{"compound": "monoclinic LuY2La3Sb3P3", "space_group": "Cm", "method": "MACE-MPA-0 (machine-learned potential)", "lowest optical phonon at the zone centre (negative if imaginary) [cm⁻¹]": 70.49}